Calculated properties

Calculations on cleavage fracture on (10-10) planes in Ti2AlN (space group No. 194) (MAX-phase structure, a corrugated cut whose sides interlock by 0.86 Å, with Al outermost on both sides) with PBEsol on rescaled r2SCAN geometries (remark: not checked against measurements; this cut was chosen for its relaxed work, and a flat one may break fewer bonds) yield an unrelaxed work of separation (both surfaces combined) of 4.30 J m⁻² and a maximum traction under rigid separation (estimated at the r2SCAN peak-traction opening) of 31.2 GPa.